Computed values

crystal; space group; method; electrons per atom (filled shells, Sn 5p); band centre from the Fermi level (filled shells, Sn 5p) [eV]
orthorhombic Pt-Cu-Sn compound Pt6Cu5Sn; Immm; r2SCAN meta-GGA; 2.7; -5.02